Crystal; Symmetry; Method; Result
LaBe2H7; R-3; DFT-HSE06; calculated smallest direct band-gap energy Eg,dir 4.26 eV
Ba3CuMn2O9; P6_3/mmc; DFT-r2SCAN; mean atomic volume 12.6 Å3/atom
As2PoTe2; Pnma; r2SCAN+rVV10; "ρ 6.45 g/cc; energy above the lowest-energy combination of other phases 77 meV/atom; cohesive energy Ec 2.65 eV per atom"
Na2MnIrO6; R3; DFT-r2SCAN; mean atomic volume 11.8 Å3/atom
Zr5Ti2Mo9Si2; P3m1; DFT-PBE; E_form -0.24 eV per atom
Nb6Fe16Al4Si3; I4/mmm; DFT-r2SCAN; "ρ 7.08 g/cc; energy above the lowest-energy combination of other phases 138 meV/atom; cohesive energy Ec 5.07 eV per atom; D(EF) 0.70 per eV per atom"
Sr2CoO4; I4/mmm; r2SCAN+rVV10; total magnetic moment per atom 0.30 μB per atom
LuPt2Sn; P6_3/mmc; DFT-r2SCAN; "ρ 14.53 g/cc; cohesive energy Ec 5.80 eV per atom; D(EF) 0.39 per eV per atom"